Calculated properties

the reaction Nb(CH3)3Cl2* → Nb(CH3)2Cl2* + CH3* on Si-terminated NbSi2(10-12) precovered with 7.8 Cl per nm², 1.53 nm² cell | rev-vdW-DF2 (remark: the layer has a lower arrangement that the search missed; the surface itself rearranges; DFT didn't follow the whole path) | Nb–C distance in the transition state, breaking bond: 2.34 Å | rigid-slab imaginary frequency at the first-order saddle point, given as a positive number: 171 cm^-1 | net QTAIM charge on the adsorbate in the transition state: 0.07 e | E_ZPE(TS) − E_ZPE(IS): -0.02 eV
interstitial B at the coincidence interface of tetragonal MoSi2(110) with Ru(0001), one solute atom per 1.24 nm², matched at 7:19 surface cells, rotated by 4.2°, Ru strained by 1.6% and 1.3% | r²SCAN (remark: this method missed its lab check; an idealized interface, with no sites tried inside the Ru; the conductor would break within itself first) | Rice-Wang change in work of separation per solute atom, solute on the MoSi2 fracture surface (negative if embrittling): 0.23 eV | change in interfacial work of separation ΔW_sep per area, solute on the MoSi2 side after fracture: 0.03 J m-2
alpha-GeSe (Pnma), interstitial Ni | HSE (remark: a lower state may be missing; this method missed its lab check on levels) | classical barrier for nonradiative hole capture in charge state 0: 0.13 eV
Si3H8* dissociation to SiH3SiH2SiH2* and H* on the Ni/Si-terminated NiSi(111) surface at a preadsorbed PF3 coverage of 2.6 nm⁻², 1.16 nm² surface supercell | harmonic transition-state theory on r2SCAN+rVV10//rev-vdW-DF2 (remark: the same calculation in rev-vdW-DF2 missed its lab check on clean surfaces' barriers; any barrier to entering the layer is left out) | common logarithm of the reaction probability per surface collision from the gas phase at 300 °C, layer blocking not included: -1.4
Ru (P6_3/mmc, hexagonal), defect pair of interstitial hydrogen and off-center fluorine substituting for ruthenium, supercell with 96 lattice sites | RPBE on rescaled r2SCAN geometries (remark: not checked against measurements; may include binding to the vacancy beside F; the interaction reaches far, so further shells and periodic images may matter) | binding energy of the lowest-energy configuration found (positive = attractive): 0.417 eV
ClNa (Fm-3m, cubic), [110] tensile deformation with full transverse and shear relaxation | r²SCAN | volume strain ε_V in tension at ε = 15%: 8.1 % | volume strain ε_V in tension at ε = 17.5%: 9.5 % | volume strain ε_V in tension at ε = 18.1%: 10.0 % | volume strain ε_V in tension at ε = 18.8%: 10.4 % | volume strain ε_V in tension at ε = 20%: 11.3 %
a Si dangling bond (backed by three C) near the interface of SiO2 on the polar faces of 4H-SiC (model 3), 0.6 Å into the 4H-SiC from interface 1, the Si face, (0001), of 4H-SiC against SiO2, total charge 0, reaction: Si• + NH3 → Si-NH2 + H | r2SCAN + transition-state theory with a kT/h prefactor (remark: one path at one site in one model; the bonds that change differ from those named; the released atom ends up bonded, not free; not checked against measurements) | log10 of the zero-point-energy-corrected forward reaction frequency in Hz (s⁻¹) at 125 °C: 7.2 | log10 of the zero-point-energy-corrected forward reaction frequency in Hz (s⁻¹) at 400 °C: 9.8 | log10 of the ZPE-corrected reverse rate constant in s⁻¹ at 125 °C: -7.1 | log10 of the ZPE-corrected reverse rate constant in s⁻¹ at 400 °C: 1.3
monoclinic O2Zr, O vacancy next to Y substituting for Zr, lowest formation energy configuration for each q | DD-r2SCAN (remark: not checked against measurements) | defect relaxation volume in charge state -1 at E_F = E_VBM: 5.7 Å^3 | relaxation volume in charge state -1 with the Fermi level at the conduction band minimum: 5.4 Å^3 | slope of defect formation energy vs. (001) biaxial tensile strain, charge state -1, Fermi level at VBM: -87 meV/% | strain derivative of the defect formation energy under uniaxial tension along [100], charge state -1, Fermi level at the VBM: -63 meV/%
rutile O2Ti, Tc substituting for Ti, charge +1, spin 1, about C2 symmetry, nucleus: Tc with 6 O at 1.85 to 2.04 Å, part of the defect and with the most spin | HSE | Voronoi atomic spin population ρ: 1.558 electrons | l = 0 projected spin population in the atom's PAW sphere: 0.007 electrons | spin-up minus spin-down p occupation in the atom's PAW sphere: 0.005 electrons | d contribution to the site's PAW-sphere spin magnetisation: 1.514 electrons | f component of the site's PAW-sphere spin magnetisation: 0.002 electrons
OCHCC(O)O* fragmentation step giving CC(O)O* + HCO* on an Ir(100) slab | harmonic transition-state theory on RPBE//rev-vdW-DF2 | log₁₀ of the forward rate constant k_f (s⁻¹) at 200 °C: 3.1 | log₁₀ of the forward rate constant k_f (s⁻¹) at 300 °C: 4.9 | log₁₀ of the forward rate constant k_f (s⁻¹) at 400 °C: 6.1 | log₁₀(k_−1/s⁻¹), reverse step, per site with θ = 1 for each reacting adsorbate, T = 300 °C: 3.5
AlN, Ti substituting for Al next to Si substituting for Al, lowest formation energy configuration for each q | HSE (remark: not checked against measurements) | lowest diagonal component of the elastic dipole tensor in its principal axes, for charge state +1 and a Fermi level at the valence band edge (positive if it swells the crystal): -1.5 eV | P_2 (principal elastic dipole components ordered P_1 ≤ P_2 ≤ P_3, positive = expansive), q = +1, E_F = E_VBM: 1.5 eV | largest eigenvalue of the defect force-dipole tensor at charge +1, with the Fermi level at the valence band edge (positive when the defect expands the lattice): 4.3 eV
Hf (P6_3/mmc, hexagonal), F–vacancy complex, vacancies in thermal equilibrium, F2 partial pressure of 1 bar, neglecting compound formation | r2SCAN+rVV10 on rescaled r2SCAN geometries (remark: not checked against measurements; beyond the dilute limit, so only a formal value) | log10 of the fluorine solubility (atoms per host atom) at 100 °C: 24.5 | log10 of the fluorine solubility (atoms per host atom) at 400 °C: 12.2 | log10 of the fluorine solubility (atoms per host atom) at 800 °C: 6.5
amorphous HfO2 film on amorphous SiO2, Si atom (bonded to 4 O at 1.57 to 1.64 Å; bonded to the added O; 0.3 Å into the amorphous SiO2 from the interface) at interstitial O (charge -2; 1.1 Å into the amorphous HfO2 from the interface) in a stack | HSE06 ΔSCF (remark: atoms' shifts narrowly missed their lab check; one small model of the interface; the frozen core made Si's shifts 12% too large in test molecules) | Si 2p core-level shift relative to the same atom in the defect-free structure: -1.54 eV
low quartz (O2Si), K interstitial defect next to Mg substituting for Si, lowest formation energy configuration for each q | r²SCAN (remark: the supercell may bias an open shell's anisotropy; depends on the cell's size; not checked against measurements) | minimum principal component of the elastic dipole tensor for q = 0 (positive = expansive): 4.8 eV | second-largest principal component of the elastic dipole tensor for charge state 0 (positive if the defect expands the lattice): 7.6 eV | largest eigenvalue of the defect force-dipole tensor at charge 0 (positive when the defect expands the lattice): 19.1 eV
V_OH defect (one H inside an O vacancy) in a-In-Ga-Mg-O with In:Ga:Mg = 1:1:1, E_F = CBM, chemical-potential references ½O2, ½H2 | HSE06 (relaxed in HSE06) (remark: a learned potential made the glass; not checked against measurements; some of its traps are shallow in r2SCAN, and may ionise in a larger cell) | standard deviation of the site-dependent formation energy for the charge state q = -1: 0.59 eV
MgO (Fm-3m, cubic), O PKA, primary knock-on atom with 6 bonds to magnesium, 0 K simulation cell of 184 atoms, launched roughly 3° off [211] and 33° from head-on toward a bonded neighbor, launch line passing 1.1 Å from the magnesium atom 1.8 Å ahead | r2SCAN molecular dynamics (remark: this method missed its lab check in oxides; from the kinematics of one head-on collision with a free atom) | minimum xenon ion kinetic energy to reach the recoil threshold for any stable defect: 106 eV | knock-on threshold E_th (incident electron energy, any stable defect): 242 keV
4H-CSi (P6_3mc, hexagonal), Sc substituting for Si next to Be substituting for Si, 4H polytype, charge -2, spin 1/2, on the hexagonal site of Si and the quasi-cubic site of Si, about Cs symmetry, nucleus: C with 4 Si at 1.86 to 1.91 Å, 2.81 Å from the atom with the most spin, mean of 2 alike | DD-PBE0 on HSE06 geometries | A_iso(¹³C): 15.9 MHz | anisotropic ¹³C HFC A_aniso (A∥ = A_iso + 2A_aniso): 4.97 MHz | Voronoi atomic spin population ρ: 0.045 electrons
In-Ga-O in the amorphous phase (In:Ga at. ratio 1:2), O atom (bonded to 1 In and 3 Ga at 1.88 to 2.30 Å), defect-free quenched configuration #4 | r2SCAN with semicore states (remark: such values missed their lab check; a learned potential made the glass) | C_Q (e²qQ/h) of ¹⁷O: 2.87 MHz
short-circuited Ir/o-Hf0.5Zr0.5O2/Ir heterostructure (polar Pca2_1 phase, all layers (111)-oriented), 6 cation planes thick, ordered alloy, fcc Ir strained to fit the film, abrupt single-domain model, polarization counted from cubic fluorite, with 1/2 O added for each outermost cation at its top interface, polarized away from the top interface, at the interface that the polarization points toward | r2SCAN+rVV10 (remark: not checked against measurements) | number of contacts per unit area between film O and electrode Ir atoms: 6.6 per nm² | shortest contact distance between film O and electrode Ir atoms: 2.03 Å | mean separation of film O and electrode Ir atoms in contact across the interface: 2.08 Å | number of contacts per unit area between film Zr and electrode Ir atoms: 15.5 per nm² | shortest contact distance between film Zr and electrode Ir atoms: 2.91 Å | mean separation of film Zr and electrode Ir atoms in contact across the interface: 3.34 Å
SZn (F-43m, cubic), Cl_S at the S core of the 30° Shockley partial dislocation, Burgers vector 1/6⟨112⟩, line along ⟨110⟩, glide plane (111), core structure: glide set, unreconstructed, one defect per 15.2 Å of line | r²SCAN | nearest-neighbor distance of Cl in bulk, q = +1: 2.56 Å | q_Löwdin(Cl), bulk, defect charge +1: -0.64 e
hexagonal La2O3 (P-3m1), Al on La's site next to N on O's site, charge -1, at a 4-fold site of O, C1 but nearly Cs symmetry, local vibrational mode: the highest of 4, shared by the defect's Al and N | PBEsol at r2SCAN's lattice (remark: its lab check passed, but had no case like this) | mode frequency (harmonic): 678 cm^-1
amorphous In2O3, O atom (bonded to 3 In; to 4 In without the defect; 3.64 Å from the defect) at an O vacancy with one H 2.5 Å away (charge -1; as H on metal; the missing O was bonded to 3 In; the metals nearest to the vacant site are In at 1.7 Å, In at 2.0 Å, In at 2.5 Å, In at 3.3 Å and In at 4.0 Å) | r²SCAN (remark: not checked against measurements; a learned potential made the glass; it may ionize in a larger cell; metals trap two of the electrons, and in HSE06 such forms are almost never as stable as charge +1; without the cell's charged background, about 0.2 eV higher per unit of positive charge; with the core hole its sign may differ) | O 1s XPS binding energy shift (initial-state approximation) referenced to the mean of all O sites in the defect-free film: 0.07 eV | ΔE_B(O 1s, initial state) with respect to the same site in the defect-free cell: 0.20 eV
thermal ALD of CoAl on Al/Co-terminated CoAl(110) from Co(tmeda)Cl2, then Al(C2H5)3, doses: 10 Pa for 2 s then 100 Pa for 10 s, with 5 s purges, tmeda: tetramethylethylenediamine | a mean-field microkinetic model on rev-vdW-DF2 (worse than guessing on published processes) (remark: this model missed its lab check; the model has no sink for the precursor's carbon, so any that stays limits growth; no growth of CoAl, with solid C favoured; that may be false, as this functional puts deposition too far uphill; not yet steady) | net Al growth per cycle at 200 °C: 0.037 atoms/nm² | net Co growth per cycle at 200 °C: 0.00 atoms/nm²
a layer of atomic F on the Si/Ti-terminated TiSi(210) surface, axes b < c < a, 10.3 F atoms/nm² | BEEF-vdW on rescaled rev-vdW-DF2 geometries (remark: the same calculation in rev-vdW-DF2 missed its lab check on pure metals; metastable, as a structure with a displaced host atom lies lower) | average binding energy per F with μ_F = E(HF, g) − ½ E(H2, g), negative if exothermic: -0.99 eV
wurtzite AlN with Zn on 16.7% of the cation sites and Si on 16.7% of the cation sites, (0001) film at +3% biaxial strain, one quasi-random Al32Zn8Si8N48 cell, uniform polarization reversal through the layered hexagonal structure | r²SCAN (remark: not checked against measurements) | energy barrier for polarization reversal: 328.2 meV per formula unit | total energy change on polarization reversal with the dopant configuration frozen: -0.1 meV per formula unit | P_s along c (ΔP/2): 125.2 μC/cm²
amorphous In-Ga-Zn-O (In:Ga:Zn = 3:2:1), O atom (bonded to 2 In and 1 Ga at 1.84 to 2.13 Å), defect-free quenched configuration #3 | LAK on r2SCAN geometries (remark: such values missed their lab check; a learned potential made the glass) | C_Q (e²qQ/h) of ¹⁷O: 4.84 MHz
beta-Ga2O3, Li substituting for Ga next to Fe substituting for Ga, charge +1, spin 3, on the Ga site with 4 O at a mean 1.84 Å and the Ga site with 6 O at a mean 2.00 Å, about C1 symmetry, nucleus: Fe with 6 O at 1.71 to 2.13 Å, part of the defect and with the most spin | PBEsol on HSE06 geometries (remark: not a gapped ground state in this method) | Voronoi atomic spin population ρ: 3.137 electrons
theta-Al2O3, Si substituting for Al next to N substituting for O, charge +1, spin 1/2, on the Al site with 4 O at a mean 1.77 Å and the O site with 3 Al at a mean 1.79 Å, about C1 symmetry, nucleus: Si with 3 O at 1.64 to 1.67 Å and 1 N at 1.72 Å, part of the defect, 1.72 Å from the atom with the most spin | DD-PBE0 on HSE06 geometries (remark: the isotropic part lacks core polarization) | A_iso(²⁹Si): 38.5 MHz | silicon-29 dipolar hyperfine coupling constant (A∥ − A_iso)/2: 0.51 MHz
titanium interstitial in amorphous Si3N4, charge state +1, E_F at midgap, averaged over the lowest-energy site of each cell | PBEsol on r2SCAN geometries (remark: not checked against measurements; a learned potential made the glass; the guest binds to a flaw of the glass in some cells) | solution energy with respect to elemental bulk Ti: -0.09 eV | E_sol (ref. free Ti atom): -5.91 eV
β-Si3N4(0001) with 6.0 F and 6.0 NH per nm², ligand transfer F* + Si(CH3)3(NMe2) → NMe2* + SiF(CH3)3, which hands NMe2 to a top Si atom (originally bonded to 3 N and 1 F), 1.50 nm² cell | r2SCAN+rVV10 | d(N–Si) of the new bond in the product: 1.71 Å
α-quartz GeO2 (P3121), Au migration by the interstitial mechanism, path: the lowest for long-range travel along one line, charge +1 | GGA-PBEsol (remark: a rival form or path lies close; not checked against measurements) | ΔP_min, lowest principal value of the transition-state elastic dipole tensor less the orientational average of the ground-state one (P > 0 for expansion): -3.5 eV | intermediate principal component of the activation elastic dipole, saddle point minus orientation-averaged ground state (positive if it expands the crystal): 1.5 eV | largest eigenvalue of ΔP_ij = P_ij(saddle) − ⟨P_ij(ground state)⟩ averaged over orientations (positive for lattice expansion): 4.4 eV
ordered In0.25Al0.75P (P-43m, cubic), Ni substituting for In, alloy with an ordered atomic arrangement | r²SCAN (remark: this charge state isn't settled) | QTAIM charge of the Ni atom with the defect in the +1 charge state: 0.39 e